Simulation summary

r2SCAN with the coupling to phonons predicts that Zr5N4 (I4/m) has a r2SCAN Sommerfeld coefficient of 20.02 mJ/(mol K²).